First-principles data

We ran TASK on ordered Cs0.5Na2.5As in P3m1, #156 and found that its E_onset (α = 10 μm⁻¹) is 2.841 eV, its power reflection coefficient at 589 nm is 17.45 %, its n at 589 nm is 2.425, its imaginary refractive index (589 nm) is 0.143, its n at 193 nm is 1.587 and its imaginary refractive index (193 nm) is 1.463.

We ran DFT-r2SCAN on Ag2SiS3 in Cmc21, #36 and found that its E_onset (α = 10 μm⁻¹) is 2.822 eV, its power reflection coefficient at 589 nm is 22.75 %, its n at 589 nm is 2.824, its imaginary refractive index (589 nm) is 0.006, its n at 193 nm is 2.324 and its imaginary refractive index (193 nm) is 1.436.

We ran mBJ on Tl2CdTiO4 in I-4, #82 and found that its E_onset (α = 10 μm⁻¹) is 3.466 eV, its power reflection coefficient at 589 nm is 14.16 %, its n at 589 nm is 2.207, its imaginary refractive index (589 nm) is 0.000, its n at 193 nm is 2.068 and its imaginary refractive index (193 nm) is 1.265.

When Li2AgVS3Se in Cm is calculated with HSEsol, the E_onset (α = 10 μm⁻¹) is 2.747 eV, the power reflection coefficient at 589 nm is 16.49 %, the n at 589 nm is 2.368, the imaginary refractive index (589 nm) is 0.000, the n at 193 nm is 1.431 and the imaginary refractive index (193 nm) is 1.121.

We ran DFT-HSE06 on K3Na3Cd3Sn2PbS12 in C2, #5 and found that its E_onset (α = 10 μm⁻¹) is 2.982 eV, its power reflection coefficient at 589 nm is 15.42 %, its n at 589 nm is 2.293, its imaginary refractive index (589 nm) is 0.000, its n at 193 nm is 2.374 and its imaginary refractive index (193 nm) is 1.506.

When Te2SeSO8 in Cm, #8 is calculated with DSH, the E_onset (α = 10 μm⁻¹) is 5.226 eV, the power reflection coefficient at 589 nm is 10.99 %, the n at 589 nm is 1.992, the imaginary refractive index (589 nm) is 0.000, the n at 193 nm is 2.285 and the imaginary refractive index (193 nm) is 0.881.

When YCuW2O8 in P-1 is calculated with DFT-r2SCAN, the E_onset (α = 10 μm⁻¹) is 1.997 eV, the n at 589 nm is 2.814, the n at 193 nm is 1.825 and the imaginary refractive index (193 nm) is 1.270.

We ran DFT-HSE06 on Ge3AsO4F3 in R3, #146 and found that its E_onset (α = 10 μm⁻¹) is 5.233 eV, its power reflection coefficient at 589 nm is 8.722 %, its n at 589 nm is 1.838, its imaginary refractive index (589 nm) is 0.000, its n at 193 nm is 2.090 and its imaginary refractive index (193 nm) is 1.137.

When Cu2CdGeSe2S2 in Fmm2, #42 is calculated with mBJ, the E_onset (α = 10 μm⁻¹) is 1.744 eV, the power reflection coefficient at 589 nm is 25.95 %, the n at 589 nm is 2.803, the imaginary refractive index (589 nm) is 0.823, the n at 193 nm is 2.349 and the imaginary refractive index (193 nm) is 1.516.

We ran GW (G0W0 from PBEsol) on ordered OsSi0.5Ge0.5 in P21, #4 and found that its E_onset (α = 10 μm⁻¹) is 1.301 eV, its power reflection coefficient at 589 nm is 48.63 %, its n at 589 nm is 5.078, its imaginary refractive index (589 nm) is 1.612, its n at 193 nm is 3.268 and its imaginary refractive index (193 nm) is 2.286.

When ordered AgZnIn0.5Ga0.5S3 in P1, #1 is calculated with DFT-r2SCAN, the E_onset (α = 10 μm⁻¹) is 3.080 eV, the power reflection coefficient at 589 nm is 21.02 %, the n at 589 nm is 2.677, the imaginary refractive index (589 nm) is 0.193, the n at 193 nm is 2.440 and the imaginary refractive index (193 nm) is 1.585.

We ran PBEsol0 on Be4Si4SbNAs6 in P1, #1 and found that its E_onset (α = 10 μm⁻¹) is 3.424 eV, its power reflection coefficient at 589 nm is 27.36 %, its n at 589 nm is 3.193, its imaginary refractive index (589 nm) is 0.056, its n at 193 nm is 2.533 and its imaginary refractive index (193 nm) is 2.922.

We ran DFT-PBEsol on HfZr2SiC4 in P3m1, #156 and found that its E_onset (α = 10 μm⁻¹) is 1.196 eV, its power reflection coefficient at 589 nm is 39.45 %, its n at 589 nm is 3.689, its imaginary refractive index (589 nm) is 1.544, its n at 193 nm is 1.804 and its imaginary refractive index (193 nm) is 2.312.

We ran DFT-HSE06 on BeAg2SiTe2Se2 in C2, #5 and found that its E_onset (α = 10 μm⁻¹) is 2.966 eV, its power reflection coefficient at 589 nm is 23.71 %, its n at 589 nm is 2.898, its imaginary refractive index (589 nm) is 0.005, its n at 193 nm is 2.095 and its imaginary refractive index (193 nm) is 1.925.

As measured, GeO2 (P42/mnm) has a refractive index of 2.05 (tetragonal, rutile). When rutile germanium oxide in P42/mnm, #136 is calculated with DFT-HSE06, the E_onset (α = 10 μm⁻¹) is 6.058 eV, the power reflection coefficient at 589 nm is 9.721 %, the n at 589 nm is 1.906, the imaginary refractive index (589 nm) is 0.000, the n at 193 nm is 2.120 and the imaginary refractive index (193 nm) is 0.208.

When indium gallium zinc oxide in Cm, #8 is calculated with DFT-PBEsol, the E_onset (α = 10 μm⁻¹) is 3.217 eV, the power reflection coefficient at 589 nm is 14.82 %, the n at 589 nm is 2.235, the imaginary refractive index (589 nm) is 0.177, the n at 193 nm is 2.218 and the imaginary refractive index (193 nm) is 0.625.